Simulation summary

| Compound | Symmetry | Functional | Remark | Enthalpy of formation [eV atom⁻¹] |
|---|---|---|---|---|
| Sr4Rh4PbSi3 | I4mm | OFR2 | doubtful: it includes the strain energy of another functional's geometry | -0.67 |
| chalcopyrite BeGeAs₂ | - | r2SCAN | - | -0.25 |
| CuIrSc | Cmcm | PBEsol | - | -0.51 |
| Ag₃AsS₄ | Pmn2₁ | HSE06 | - | -0.18 |
| Sr2CaO3 | P-3m1 | PBEsol | - | -2.89 |
| NiPtY₂ | P4/mmm | rev-vdW-DF2 | - | -0.82 |
| AgYSrSe₃ | Cmcm | optB88-vdW | doubtful: it includes the strain energy of another functional's geometry | -1.58 |
| W3Te | Pm-3n | r2SCAN | - | 0.87 |
| Al₂Y₆O | Fm3̄m | r2SCAN | - | -0.90 |
| HgAcO₆I | P312 | r²SCAN+D3(BJ) | - | -1.42 |
| Mo₃VZr₂N₆ | P312 | r2SCAN | - | -0.93 |
| In₂HgSe₄ | P4̄2m | AM05 | - | -0.45 |
| Zn₃CdS₂Se₂ | R3m | r²SCAN+rVV10 | - | -0.85 |
| HfSe | F4̄3m | RPA@r²SCAN | - | -0.35 |
| Al₅N₂PAs₂ | R3m | PET-OMat-S (machine-learned potential) | - | -0.51 |
| AuPt₆Sb | Fm3̄m | HSE06 | - | -0.17 |